Computed values

| Formula | Space group | Case | Theory | Remark | Result |
|---|---|---|---|---|---|
| the reaction CHC* → CH* + C* on N/Ti-terminated TiN(100) | - | - | optB88-vdW//rev-vdW-DF2 | the same calculation in rev-vdW-DF2 missed its lab check | ETS − EIS, with the adsorbed reactant as initial state 2.11 eV |
| first transition state in the aqueous cleavage of the Si-O bond of Si(OH)3-OH by water (helped by H3PO4) | - | 3 further explicit waters, etchant at 1 mol/L, associative path; at this point: Si-O forms and 2 H transfers | ωB97M-V/SMD//B3LYP-D4 | - | Wiberg index of the scissile Si–O bond to the leaving group 0.51; partial charge on the central Si from IAO population analysis 1.89 e; IAO partial charge of the leaving oxygen atom -0.77 e; Wiberg bond order of the Si–O bond being formed 0.37 |
| transition state in the aqueous cleavage of the Al-O bond of [AlF2(H2O)3-OH2]⁺ by water | - | 3 further explicit waters, in pure water, water exchange; at this point: Al-O breaks | ωB97M-V/SMD//B3LYP-D4 | - | Wiberg index of the scissile Al–O bond to the leaving group 0.09; partial charge on the central Al from IAO population analysis 1.57 e; IAO partial charge of the leaving oxygen atom -0.73 e |
| V_Si defect in the near-interface region of SiO2-on-Si0.75Ge0.25(001) with Si0.75Ge0.25 pseudomorphically strained to Si | - | 2.0 Å into the Si0.75Ge0.25 from interface 2, at a site bonded to 4 Si, Fermi level at the VBM of Si0.75Ge0.25, against Si | HISS | one site in one model; includes a wider rearrangement of the stack; not converged with the cell's size; not checked against measurements | E_f (q = +2) 3.90 eV |
| GB diffusion of Ni in the Σ5 (210)[001] symmetric tilt GB of fcc Cu | - | - | r2SCAN meta-GGA | this method missed its lab check | excess energy of Ni on a substitutional site over the most favorable Ni configuration there 0.00 eV; energy of the Ni_Cu–V_Cu pair relative to the most stable Ni state there 0.46 eV; excess energy of interstitial or interstitialcy Ni over the most favorable Ni state there 0.30 eV |
| hydrogenated amorphous silicon-carbon alloy (a-SiC:H) with 42 at.% H (model composition Si40C44H60) | - | one NH3 molecule, transition state with a closest contact of 1.69 Å between two H atoms, at the bottleneck of one cell, centered 1.47 Å from the nearest atom of the glass before insertion | r²SCAN+rVV10 | the glass is a bond-switching model; a lower path may be missing | 7th highest harmonic vibrational wavenumber of the guest in the rigid glass 470 cm⁻¹; 8th highest harmonic vibrational wavenumber of the guest in the rigid glass 360 cm⁻¹; 9th highest harmonic vibrational wavenumber of the guest in the rigid glass 320 cm⁻¹; 10th highest harmonic vibrational wavenumber of the guest in the rigid glass 240 cm⁻¹; 11th highest harmonic vibrational wavenumber of the guest in the rigid glass 220 cm⁻¹ |
| amorphous Al2O3 with 7.2 OH per 100 Å² of surface | - | reaction HBpin → B(pin)* + H* (HBpin = pinacolborane), in-plane cell area 1.11 nm², pressure of the gas 10 Pa | transition-state theory on r²SCAN+rVV10 | this method missed its lab check on sticking probabilities; includes a surface proton's move; one patch of a glass that a learned potential made; the slab has a lower form; with estimated vibrations | log₁₀ of the Arrhenius prefactor for the surface reaction starting from the adsorbed state, in s⁻¹, at 250 °C 12.6; log10 of the surface reaction rate constant relative to the adsorbed state, k in s⁻¹, T = 250 °C 4.5 |
| CF3COOH on clean anatase TiO2(101) | - | molecular adsorbate, areal density 0.86 nm⁻² | r²SCAN+rVV10 | not checked against measurements | adsorbate binding energy Eb (more negative = stronger binding) -1.33 eV |
| low-density amorphous InGaZnO4 (5.53 g/cm³) | - | In atom (with a share of the trapped electrons; neighbours O at 2.15, 2.17, 2.18 and 2.52 Å; nearest metal In at 2.77 Å; 2.07 Å from the defect) at an O vacancy holding one H (charge -1; as H on metal; the missing O was bonded to 2 In and 1 Ga; nearest metals In at 1.4 Å, In at 2.1 Å, Ga at 2.7 Å, Ga at 3.2 Å and Zn at 3.2 Å) | HSE06 ΔSCF on r²SCAN geometries | not checked against measurements; a learned potential made the glass; it may ionize in a larger cell; metals trap two of the electrons, and in HSE06 such forms are almost never as stable as charge +1; without the cell's charged background, about 0.2 eV higher per unit of positive charge | core-electron binding energy shift ΔCEBE of In 3d from the In mean in the defect-free film -0.58 eV |
| gas-phase reaction Ru(allyl)2(CO)2 → Ru(allyl)2(CO) + CO | - | - | a collision-limit estimate on r²SCAN-D4//PBE0-D3(BJ) | not checked against measurements | upper limit of log10 k∞ (k∞ in s⁻¹) at 200 °C -0.5; upper limit of log10 k∞ (k∞ in s⁻¹) at 300 °C 2.8; upper limit of log10 k∞ (k∞ in s⁻¹) at 400 °C 5.0 |
| monoclinic HfO2 | P21/c | F on O's site next to a vacancy of O, charge -2, spin 1/2, on the O site with 4 Hf at a mean 2.20 Å and the O site with 3 Hf at a mean 2.08 Å, about C1 symmetry | r²SCAN on HSE06 geometries | - | combined contribution of all fluorine atoms to the net spin magnetisation 0.00 electrons; combined contribution of all hafnium atoms to the net spin magnetisation 0.68 electrons; combined contribution of all oxygen atoms to the net spin magnetisation 0.32 electrons |
| the gas-phase reaction YI3 + H2O → YI2(OH) + HI | - | - | ωB97M-V//PBE0-D3(BJ) | not checked against measurements; the saddle lies below the separated products; the reactants first form a complex; the barrier from the reactants' complex may be much higher | one-step activation enthalpy at 298 K relative to the separated reactants -25.5 kJ/mol; ΔG‡ (298 K, 1 bar), one step, relative to separated reactants 12 kJ/mol; ΔG‡ (500 K, 1 bar), one step, relative to separated reactants 37 kJ/mol; ΔG‡ (700 K, 1 bar), one step, relative to separated reactants 62 kJ/mol |